Task: estimate the r2SCAN result for Li2BaAs2 [I4/mmm].
Answer: calculated energy gap 0.36 eV